Simulation summary

Task: estimate the DFT-PBEsol result for rhombohedral LaCdPTe (R$\bar{3}$m, #166).
Answer: min. optical phonon freq. at Γ (imag. as negative) 25.93 1/cm

Q: What does MACE-MPA-0 (machine-learned potential) give for Cd2Be3S5 (I-4m2)?
A: The min. optical phonon freq. at Γ (imag. as negative) is 47.20 1/cm.

Task: estimate the DFT-PBEsol result for tetragonal Rb$_2$SiH$_5$F (I4mm, #107).
Answer: min. optical phonon freq. at Γ (imag. as negative) 77.99 1/cm

Task: estimate the DFT-HSE06 result for tetragonal YNb$_2$Al$_4$ (I4/mmm, #139).
Answer: min. optical phonon freq. at Γ (imag. as negative) 134.6 1/cm

Q: What does SevenNet-0 (machine-learned potential) give for rhombohedral Ti$_2$MnCoSb$_2$ (R3m, #160)?
A: The min. optical phonon freq. at Γ (imag. as negative) is 75.71 1/cm.

Task: estimate the DFT-r2SCAN result for cubic Ni$_3$CuO (Pm$\bar{3}$m, #221).
Answer: min. optical phonon freq. at Γ (imag. as negative) 149.8 1/cm

Q: What does PET-MAD-S 1.6+D3(BJ) (machine-learned potential) give for CsClF6 (R-3)?
A: The min. optical phonon freq. at Γ (imag. as negative) is 77.35 1/cm.

Q: What does PET-OMat-S (machine-learned potential) give for Cu3Te2 (Cmcm)?
A: The min. optical phonon freq. at Γ (imag. as negative) is -52.57 1/cm.

Task: estimate the PET-OMat-S (machine-learned potential) result for hexagonal Fe$_6$GaGe (P$\bar{6}$m2, #187).
Answer: min. optical phonon freq. at Γ (imag. as negative) 131.1 1/cm

Q: What does DFT-PBEsol give for monoclinic V$_{10}$Os (C2/m, #12)?
A: The min. optical phonon freq. at Γ (imag. as negative) is 154.7 1/cm.

Task: estimate the DFT-PBEsol result for monoclinic Nb$_{16}$AgAu (C2/m, #12).
Answer: min. optical phonon freq. at Γ (imag. as negative) 58.86 1/cm

Q: What does PET-OMat-S (machine-learned potential) give for tetragonal NiCu$_4$Ag$_4$ (I4/mmm, #139)?
A: The min. optical phonon freq. at Γ (imag. as negative) is 79.49 1/cm.

Task: estimate the MACE-MPA-0 (machine-learned potential) result for BaWPO6 (P312).
Answer: min. optical phonon freq. at Γ (imag. as negative) 82.39 1/cm

Q: What does SevenNet-0 (machine-learned potential) give for Ga4GeSe3 (P2/c)?
A: The min. optical phonon freq. at Γ (imag. as negative) is -58.26 1/cm.

Task: estimate the DFT-PBEsol result for tetragonal LiHg$_2$TlSe$_4$ (I$\bar{4}$2m, #121).
Answer: min. optical phonon freq. at Γ (imag. as negative) 25.31 1/cm

Task: estimate the DFT-PBEsol result for rhombohedral CaZnC$_2$O$_6$ (R$\bar{3}$, #148).
Answer: min. optical phonon freq. at Γ (imag. as negative) 130.0 1/cm, one-third of the trace of the high-frequency dielectric tensor 3.123, zero-frequency electronic refractive index (directional average) 1.767 and refractive index difference n$_e$ − n$_o$ -0.223
Measurements on CaZnC2O6 (R-3) find a refractive index of 1.75 (minrecordite, at 589 nm, in the basal plane).

Q: What does SevenNet-0 (machine-learned potential) give for orthorhombic Co$_5$Ni$_3$Pd$_2$ (Amm2, #38)?
A: The min. optical phonon freq. at Γ (imag. as negative) is 55.04 1/cm.

Task: estimate the DFT-PBEsol result for orthorhombic TaMo$_6$Cr (Cmmm, #65).
Answer: min. optical phonon freq. at Γ (imag. as negative) 141.2 1/cm

Task: estimate the PET-OMat-S (machine-learned potential) result for tetragonal MnCr$_3$Ga$_4$ (P4/mmm, #123).
Answer: min. optical phonon freq. at Γ (imag. as negative) 83.61 1/cm

Task: estimate the PET-OMAD-S (machine-learned potential) result for ordered HgS0.2Se0.2Te0.6 (R3m).
Answer: min. optical phonon freq. at Γ (imag. as negative) 13.27 1/cm

Q: What does Stillinger-Weber (force field) give for rhombohedral Cd$_2$Zn$_5$S$_7$ (R3m, #160)?
A: The min. optical phonon freq. at Γ (imag. as negative) is 33.48 1/cm.

Task: estimate the PET-OMAD-S (machine-learned potential) result for trigonal InAlAs$_2$ (P3m1, #156) (-3% equibiaxial strain in (11$\bar{2}$0)).
Answer: min. optical phonon freq. at Γ (imag. as negative) 43.79 1/cm

Q: What does DFT (LDA) give for tetragonal Tl$_3$NbO$_4$ (I$\bar{4}$2m, #121)?
A: The min. optical phonon freq. at Γ (imag. as negative) is -75.98 1/cm.

Q: What does rVV10 give for Y2Sb2Te3 (R-3m)?
A: The min. optical phonon freq. at Γ (imag. as negative) is 17.46 1/cm.

Q: What does PET-OMat-S (machine-learned potential) give for tetragonal Ni$_2$IrPtCu$_2$Al$_2$ (P$\bar{4}$m2, #115)?
A: The min. optical phonon freq. at Γ (imag. as negative) is -66.05 1/cm.

Q: What does DFT-PBEsol give for LuNi2TaO6 (R3)?
A: The min. optical phonon freq. at Γ (imag. as negative) is 128.6 1/cm.

Q: What does PET-OMat-S (machine-learned potential) give for MoNi2Zn (P4/mmm)?
A: The min. optical phonon freq. at Γ (imag. as negative) is 138.7 1/cm.

Q: What does DFT-PBEsol give for rhombohedral CsK$_2$Au$_3$Sb$_2$ (R$\bar{3}$m, #166)?
A: The min. optical phonon freq. at Γ (imag. as negative) is 33.84 1/cm, the threshold energy for strong absorption (10 per micrometer) is 1.461 eV, the reflectance at 589 nm is 44.25 %, the real refractive index (589 nm) is 3.819, the extinction coefficient κ (λ = 589 nm) is 2.044 and the real refractive index (193 nm) is 1.271.

Task: estimate the PET-OMat-S (machine-learned potential) result for rhombohedral NaBrI$_6$ (R$\bar{3}$m, #166).
Answer: min. optical phonon freq. at Γ (imag. as negative) -53.97 1/cm

Task: estimate the PET-OMat-S (machine-learned potential) result for Ru4CoPtAl6 (P4/mmm).
Answer: min. optical phonon freq. at Γ (imag. as negative) 61.48 1/cm

Q: What does PET-OMat-S (machine-learned potential) give for Nb3GeN (Cmcm)?
A: The min. optical phonon freq. at Γ (imag. as negative) is 110.2 1/cm.

Task: estimate the PET-OMAD-S (machine-learned potential) result for rhombohedral Pt$_2$Cu$_3$Al$_2$ (R3m, #160).
Answer: min. optical phonon freq. at Γ (imag. as negative) 41.35 1/cm